According to r2SCAN with HSE06 band edges, a Pt-on-Sc substitution in cubic scandium sesquioxide in Ia-3, #206 (24d Wyckoff site with 6 oxygen neighbors, average site–O distance 2.12 Å) (remark: a charge may not be stable; the carriers may be the host's own) has a most positive stable charge of 3 e. According to r2SCAN with HSE06 band edges, a Mo-on-Al substitution in luzonite-type Ga3AlAs4 (alloy with an ordered atomic arrangement) (remark: a further charge may be stable) has a most positive stable charge of 1 e and a lowest thermodynamically stable charge state of -1 e. At the r2SCAN+rVV10 with HSE06 band edges level, a C-on-S substitution in galena (lead monosulfide) (remark: a charge may not be stable; a further charge may be stable; this method missed its lab check) shows a most positive stable charge of 2 e and a lowest thermodynamically stable charge state of -2 e. At the r2SCAN with HSE06 band edges level, a vanadium-on-In substitution in Al1 In1 P2 in P-4m2, #115 (remark: this method missed its lab check) shows a most positive stable charge of 1 e and a lowest thermodynamically stable charge state of -1 e.